| compound | symmetry | case | method | remark | result |
|---|---|---|---|---|---|
| gaseous AlMe(O2CH) | - | name: (formato)(methyl)aluminium | ωB97X-D3(BJ) | - | zero point energy (ZPE) 1.635 eV |
| gaseous Ir(iPr-amd)(CO)2 | - | name: dicarbonyl(N,N'-diisopropylacetamidinato)iridium | ωB97M-V without VV10//ωB97X-D3(BJ) | - | permanent dipole moment 4.81 D |
| Cu | Fm3̄m | Te substitutional (Te_{Cu}) | RPBE + defect scattering theory | - | residual resistivity per atomic percent in the dilute limit 7.47 μΩ cm per at.% |
| Ca-Si co-doped wurtzite AlN with 25% Ca and 25% Si on the cation sites | - | zero stress, one Al₂₄Ca₁₂Si₁₂N₄₈ special quasirandom structure (SQS), single-domain | DFT-LDA | the same calculation in r2SCAN+rVV10 missed its lab check; functionals disagree widely | piezoelectric strain constant d33 8.8 pm/V; piezoelectric strain coefficient d33,f of a laterally clamped film, along c 5.48 pm/V |